{"compound": "BaMg2O3", "space_group": "P-3m1", "method": "DFT-r2SCAN", "shear modulus G [GPa]": 60, "tensile modulus [GPa]": 153}
{"compound": "fresnoite-type Rb2V3O8", "method": "r²SCAN+U", "mass per unit volume [g/cc]": 3.38, "ΔE vs. competing phases [meV/atom]": -25}
{"compound": "AgScO2", "space_group": "P63/mmc", "method": "PBEsol, with HSE06's band energies", "acoustic scattering fraction of the p-type resistivity ρ_ac/ρ (nearest 5%) [%]": 10, "τ_m (holes) [fs]": 10, "mobility of holes in the c direction for tetragonal, trigonal or hexagonal symmetry [cm²/(V s)]": 4, "hole mobility μ_h along the most favorable axis, calculated with full matrix elements [cm²/(V s)]": 10, "absolute value of the Seebeck coefficient S at p = 10¹⁸ cm⁻³ (p-type, same model) [uV/K]": 670, "density of states effective mass m*_d of holes from HSE06 bands [m0]": 7.19}
{"compound": "CuSb", "space_group": "P63/mmc", "method": "r²SCAN+rVV10, at 300 K with vibrations", "r2SCAN volume at 300 K including vibrational effects [Å^3/atom]": 19.30}
{"compound": "(103)-oriented NaSn4Te5 surface", "space_group": "Immm", "method": "r²SCAN+rVV10", "surface formation energy [J/m^2]": 0.36}
{"compound": "PaVO5", "space_group": "Pbcm", "method": "DFT-r2SCAN", "net magnetic moment μ [Bohr magnetons per atom]": 0.00}
{"compound": "Na2CuP", "space_group": "Cmcm", "method": "DFT-r2SCAN", "r2SCAN Boltzmann-transport lattice thermal conductivity κ_l along the best-conducting direction at 300 K [W/mK]": 3.93}
{"compound": "Sc4Sb3Te", "space_group": "Pm-3m", "method": "r²SCAN+rVV10, quasi-harmonic to first order", "average linear thermal expansion coefficient at 300 K (dispersion-corrected r2SCAN) [ppm/°C]": 11.07, "r²SCAN mean coefficient of linear thermal expansion (CLTE) between 300 and 1000 K [ppm/°C]": 11.6, "average Grüneisen parameter at 300 K (r2SCAN)": 1.50, "(∂P/∂T)_V at 300 K (r2SCAN) [MPa/K]": 2.37}
{"compound": "(001)-oriented HgTl5Te2 surface", "space_group": "Pbam", "method": "DFT-r2SCAN", "remark": "perhaps lowered by a distortion", "surface formation energy [J/m^2]": 0.23}
{"compound": "Li6UO6 (hexalithium uranate)", "space_group": "R-3m", "method": "DFT-r2SCAN", "bulk elastic modulus [GPa]": 84}
{"compound": "BaCd", "space_group": "Cmcm", "method": "r²SCAN+rVV10, from the Fermi surface", "directionally averaged Drude plasma energy [eV]": 2.85}
{"compound": "Ba2Zn6Ge3", "space_group": "P-62m", "method": "DFT-r2SCAN", "bulk elastic modulus [GPa]": 54}
{"compound": "KMgAs", "space_group": "P4/nmm", "method": "r²SCAN+rVV10", "formation energy per atom [eV/atom]": -0.85}
{"compound": "elpasolite cesium silver bismuth chloride", "method": "DFT-r2SCAN", "high-frequency dielectric constant ε_∞ (r2SCAN)": 3.88}
{"compound": "Cu2HfIn", "space_group": "Fm-3m", "method": "r²SCAN, with independent particles", "k_film(365 nm)": 1.96, "index of refraction of the film at 365 nm": 3.32}
{"compound": "rhombohedral bismuth telluride", "method": "DFT-HSE06", "calculated minimum direct band gap [eV]": 0.85, "experiment": "smallest direct gap 0.18 eV"}